Q: What does hybrid DFT (HSE06) give for one added water molecule (whole or as two hydroxyls) in amorphous In-Zn oxide (In:Zn = 1:2) (at a site beside a void where it rests at charge 0 as two hydroxyls, with O bonded to Zn at 2.02 Å, In at 2.15 Å, In at 2.26 Å, and O bonded to Zn at 2.01 Å, Zn at 2.04 Å, In at 2.16 Å) (remark: a learned potential made the glass; not checked against measurements, and a related check on crystals missed; one site in one model)?
A: The E(2 OH) − E(intact molecule) is -0.67 eV.

Q: What does DFT (r2SCAN) give for one added water molecule (whole or as two hydroxyls) in amorphous Ga-Zn oxide (Ga:Zn = 1:5) (at a site beside a void where it rests at charge 0 as two hydroxyls, with O bonded to Ga at 1.83 Å, Zn at 1.89 Å, and O bonded to Zn at 1.97 Å, Zn at 2.07 Å) (remark: a learned potential made the glass; not checked against measurements, and a related check on crystals missed; one site in one model; includes a lasting rearrangement of the glass)?
A: The E(2 OH) − E(intact molecule) is -0.04 eV.

Task: estimate the DD-PBE0 result for one added water molecule (whole or as two hydroxyls) in amorphous In-Ga oxide (In:Ga = 1:5) (at a site beside a void where it rests at charge 0 as two hydroxyls, with O bonded to Ga at 1.85 Å, Ga at 2.17 Å, and O bonded to Ga at 1.87 Å, Ga at 1.94 Å) (remark: a learned potential made the glass; not checked against measurements, and a related check on crystals missed; one site in one model).
Answer: E(2 OH) − E(intact molecule) -0.10 eV

Task: estimate the hybrid DFT (HSE06) result for one excess H2O in molecular or dissociated (2 OH) form in a-InGaZnO (In/Ga/Zn = 2/1/1) (at a site beside a void where it rests at charge 0 as two hydroxyls, with O bonded to Ga at 1.99 Å, In at 2.17 Å, In at 2.49 Å, and O bonded to In at 2.04 Å, In at 2.15 Å) (remark: a learned potential made the glass; not checked against measurements, and a related check on crystals missed; one site in one model).
Answer: E(2 OH) − E(intact molecule) -0.60 eV

Task: estimate the hybrid DFT (HSE06) result for one added water molecule (whole or as two hydroxyls) in amorphous Ga-Zn oxide (Ga:Zn = 5:1) (at a site beside a void where it rests at charge 0 as two hydroxyls, with O bonded to Ga at 1.93 Å, Ga at 2.10 Å, and O bonded to Ga at 1.90 Å, Ga at 1.97 Å) (remark: a learned potential made the glass; not checked against measurements, and a related check on crystals missed; one site in one model).
Answer: E(2 OH) − E(intact molecule) -0.03 eV

Q: What does DFT (r2SCAN) give for an extra H2O (molecular or dissociated to form two hydroxyls) in amorphous In₂O₃ (at a site beside a void where it rests at charge 0 as two hydroxyls, with O bonded to In at 2.14 Å, In at 2.21 Å, In at 2.64 Å, and O bonded to In at 2.25 Å, In at 2.29 Å, In at 2.30 Å) (remark: a learned potential made the glass; not checked against measurements, and a related check on crystals missed; one site in one model; includes a lasting rearrangement of the glass)?
A: The E(2 OH) − E(intact molecule) is -1.00 eV.

Task: estimate the hybrid DFT (HSE06) result for one excess H2O in molecular or dissociated (2 OH) form in a-InGaZnO (In/Ga/Zn = 10/1/1) (at a site beside a void where it rests at charge 0 as two hydroxyls, with O bonded to In at 2.26 Å, In at 2.32 Å, In at 2.33 Å, and O bonded to In at 2.15 Å, In at 2.18 Å) (remark: a learned potential made the glass; not checked against measurements, and a related check on crystals missed; one site in one model).
Answer: E(2 OH) − E(intact molecule) -0.75 eV

Q: What does hybrid DFT (HSE06) give for one added water molecule (whole or as two hydroxyls) in amorphous In-Zn oxide (In:Zn = 1:5) (averaged over sites bordering voids) (remark: a learned potential made the glass; not checked against measurements, and a related check on crystals missed)?
A: The E(2 OH) − E(intact molecule) is -0.92 eV.

Q: What does DFT (r2SCAN) give for one added water molecule (whole or as two hydroxyls) in amorphous InGaZnO4 of low density (5.24 g/cm³) (at a site beside a void where it rests at charge 0 as two hydroxyls, with O bonded to Zn at 2.04 Å, In at 2.21 Å, Zn at 2.27 Å, and O bonded to Zn at 1.98 Å, In at 2.15 Å) (remark: a learned potential made the glass; not checked against measurements, and a related check on crystals missed; one site in one model)?
A: The E(2 OH) − E(intact molecule) is -0.37 eV.

Task: estimate the hybrid DFT (HSE06) result for one added water molecule (whole or as two hydroxyls) in amorphous In-Zn oxide (In:Zn = 2:1) (at a site beside a void where it rests at charge 0 as two hydroxyls, with O bonded to In at 2.20 Å, In at 2.31 Å, In at 2.40 Å, and O bonded to Zn at 2.02 Å, In at 2.26 Å) (remark: a learned potential made the glass; not checked against measurements, and a related check on crystals missed; one site in one model).
Answer: E(2 OH) − E(intact molecule) -0.32 eV

Q: What does hybrid DFT (HSE06) give for one added water molecule (whole or as two hydroxyls) in amorphous In-Zn oxide (In:Zn = 5:1) (at a site beside a void where it rests at charge 0 as two hydroxyls, with O bonded to Zn at 2.00 Å, In at 2.27 Å, In at 2.28 Å, and O bonded to Zn at 2.10 Å, In at 2.20 Å, In at 2.22 Å) (remark: a learned potential made the glass; not checked against measurements, and a related check on crystals missed; one site in one model)?
A: The E(2 OH) − E(intact molecule) is -0.88 eV.

Task: estimate the HSE06 (relaxed in HSE06) result for one added water molecule (whole or as two hydroxyls) in amorphous In-Ga oxide (In:Ga = 3:1) (at a site beside a void where it rests at charge 0 as two hydroxyls, with O bonded to Ga at 1.94 Å, In at 2.18 Å, and O bonded to In at 2.21 Å, In at 2.23 Å) (remark: a learned potential made the glass; not checked against measurements, and a related check on crystals missed; one site in one model).
Answer: E(2 OH) − E(intact molecule) -1.02 eV

Task: estimate the DD-PBE0 result for one added water molecule (whole or as two hydroxyls) in amorphous In-Zn oxide (In:Zn = 1:3) (at a site beside a void where it rests at charge 0 as two hydroxyls, with O bonded to Zn at 2.00 Å, Zn at 2.02 Å, Zn at 2.04 Å, and O bonded to In at 2.16 Å, Zn at 2.21 Å, Zn at 2.26 Å) (remark: a learned potential made the glass; not checked against measurements, and a related check on crystals missed; one site in one model).
Answer: E(2 OH) − E(intact molecule) -0.33 eV

Q: What does DFT (r2SCAN) give for one excess H2O in molecular or dissociated (2 OH) form in a-InGaZnO (In/Ga/Zn = 2/3/1) (at a site beside a void where it rests at charge 0 as two hydroxyls, with O bonded to Ga at 2.03 Å, In at 2.29 Å, In at 2.57 Å, and O bonded to Zn at 2.08 Å, In at 2.16 Å, Ga at 2.28 Å) (remark: a learned potential made the glass; not checked against measurements, and a related check on crystals missed; one site in one model)?
A: The E(2 OH) − E(intact molecule) is -0.49 eV.

Q: What does hybrid DFT (HSE06) give for one excess H2O in molecular or dissociated (2 OH) form in a-InGaZnO (In/Ga/Zn = 1/3/6) (at a site beside a void where it rests at charge 0 as two hydroxyls, with O bonded to Zn at 1.93 Å, Zn at 1.93 Å, and O bonded to Ga at 1.86 Å, Zn at 1.92 Å) (remark: a learned potential made the glass; not checked against measurements, and a related check on crystals missed; one site in one model; includes a lasting rearrangement of the glass)?
A: The E(2 OH) − E(intact molecule) is -0.62 eV.

Task: estimate the hybrid DFT (HSE06) result for one added water molecule (whole or as two hydroxyls) in amorphous Ga-Zn oxide (Ga:Zn = 2:1) (at a site beside a void where it rests at charge 0 as two hydroxyls, with O bonded to Ga at 1.87 Å, Zn at 2.12 Å, and O bonded to Ga at 1.92 Å, Zn at 2.05 Å, Zn at 2.16 Å) (remark: a learned potential made the glass; not checked against measurements, and a related check on crystals missed; one site in one model; includes a lasting rearrangement of the glass).
Answer: E(2 OH) − E(intact molecule) -0.21 eV

Q: What does DFT (r2SCAN) give for one excess H2O in molecular or dissociated (2 OH) form in a-InGaZnO (In/Ga/Zn = 1/2/1) (averaged over sites bordering voids) (remark: a learned potential made the glass; not checked against measurements, and a related check on crystals missed)?
A: The E(2 OH) − E(intact molecule) is -0.53 eV.

Q: What does HSE06 (relaxed in HSE06) give for one added water molecule (whole or as two hydroxyls) in amorphous In-Zn oxide (In:Zn = 1:1) (at a site beside a void where it rests at charge 0 as two hydroxyls, with O bonded to Zn at 1.99 Å, Zn at 2.12 Å, Zn at 2.47 Å, and O bonded to Zn at 2.02 Å, In at 2.22 Å, Zn at 2.36 Å) (remark: a learned potential made the glass; not checked against measurements, and a related check on crystals missed; one site in one model)?
A: The E(2 OH) − E(intact molecule) is -0.83 eV.

Task: estimate the hybrid DFT (HSE06) result for one excess H2O in molecular or dissociated (2 OH) form in a-InGaZnO (In/Ga/Zn = 5/1/6) (at a site beside a void where it rests at charge 0 as two hydroxyls, with O bonded to Zn at 2.09 Å, In at 2.27 Å, In at 2.30 Å, and O bonded to Zn at 1.96 Å, Zn at 2.05 Å, Zn at 2.23 Å) (remark: a learned potential made the glass; not checked against measurements, and a related check on crystals missed; one site in one model; includes a lasting rearrangement of the glass).
Answer: E(2 OH) − E(intact molecule) -0.22 eV

Q: What does DFT (r2SCAN) give for one added water molecule (whole or as two hydroxyls) in amorphous In-Ga oxide (In:Ga = 1:2) (at a site beside a void where it rests at charge 0 as two hydroxyls, with O bonded to Ga at 1.86 Å, Ga at 2.09 Å, and O bonded to Ga at 1.89 Å, Ga at 2.07 Å) (remark: a learned potential made the glass; not checked against measurements, and a related check on crystals missed; one site in one model; includes a lasting rearrangement of the glass)?
A: The E(2 OH) − E(intact molecule) is -0.81 eV.

Task: estimate the hybrid DFT (HSE06) result for one added water molecule (whole or as two hydroxyls) in amorphous In-Ga-Zn oxide (In:Ga:Zn = 4:1:1) (mean over sites beside voids) (remark: a learned potential made the glass; not checked against measurements, and a related check on crystals missed).
Answer: E(2 OH) − E(intact molecule) -0.71 eV

Task: estimate the HSE06 (relaxed in HSE06) result for one excess H2O in molecular or dissociated (2 OH) form in a-InGaZnO (In/Ga/Zn = 1/3/2) (at a site beside a void where it rests at charge 0 as two hydroxyls, with O bonded to Ga at 1.91 Å, Zn at 2.05 Å, and O bonded to Zn at 2.03 Å, Zn at 2.06 Å, In at 2.17 Å) (remark: a learned potential made the glass; not checked against measurements, and a related check on crystals missed; one site in one model; includes a lasting rearrangement of the glass).
Answer: E(2 OH) − E(intact molecule) -1.34 eV

Task: estimate the hybrid DFT (HSE06) result for one added water molecule (whole or as two hydroxyls) in amorphous Ga-Zn oxide (Ga:Zn = 1:2) (at a site beside a void where it rests at charge 0 as two hydroxyls, with O bonded to Ga at 1.90 Å, Zn at 2.02 Å, Zn at 2.43 Å, and O bonded to Zn at 1.96 Å, Zn at 1.97 Å) (remark: a learned potential made the glass; not checked against measurements, and a related check on crystals missed; one site in one model).
Answer: E(2 OH) − E(intact molecule) -0.35 eV

Task: estimate the DD-PBE0 result for one added water molecule (whole or as two hydroxyls) in amorphous In-Ga-Zn oxide (In:Ga:Zn = 3:1:1) (at a site beside a void where it rests at charge 0 as two hydroxyls, with O bonded to In at 2.15 Å, In at 2.19 Å, In at 2.23 Å, and O bonded to Ga at 2.14 Å, In at 2.25 Å, In at 2.32 Å) (remark: a learned potential made the glass; not checked against measurements, and a related check on crystals missed; one site in one model).
Answer: E(2 OH) − E(intact molecule) -0.77 eV